When an inhibitor layer of hexafluoroacetylacetone (enol) (bound by Hhfac + NH2* → C5HO2F6* + NH3) on a-Si3N4 with 4.3 NH2/nm² and 4.3 NH/nm² (1.16 nm² cell) is calculated with ωB97M-V//r²SCAN+rVV10 (remark: r2SCAN+rVV10 missed its lab check on layers' densities and losses; one patch of a glass that a learned potential made; the slab has a lower form), the saturation coverage (until sites run out or further molecules gain over 0.5 eV less than the first) is 1.7 molecules per nm².
When an inhibitor layer of pinacolborane (bound by HBpin + H* → BC6H12O2* + H2) on amorphous SiO2 with 4.1 OH per nm² (1.45 nm² cell) is calculated with HSE06-D3(BJ)//r²SCAN+rVV10 (remark: r2SCAN+rVV10 missed its lab check on layers' densities and losses; one patch of a glass that a learned potential made; sensitive to the site; the slab has a lower form; this layer may not form), the saturation coverage (until sites run out or further molecules gain over 1.0 eV less than the first) is 2.8 molecules per nm².
We ran r²SCAN+rVV10 on an inhibitor layer of HCOOH (bound by HCOOH + OH* → CHO2* + H2O) on amorphous HfO2 with 6.7 OH/nm² (1.19 nm² cell) (remark: this method missed its lab check on layers' densities and losses; one patch of a glass that a learned potential made) and found that its saturation coverage (until sites run out or further molecules gain over 1.0 eV less than the first) is 6.7 molecules per nm².
When an inhibitor layer of (dimethylamino)trimethylsilane (bound by SiMe3(NMe2) → SiC3H9* + C2H6N*) on Mo(110)-(2×1)-O (0.5 ML, threefold hollow sites) (1.82 nm² cell) is calculated with RPBE//r²SCAN+rVV10 (remark: r2SCAN+rVV10 missed its lab check on layers' densities and losses; sensitive to the site), the saturation coverage (until sites run out or further molecules gain over 0.6 eV less than the first) is 1.1 molecules per nm².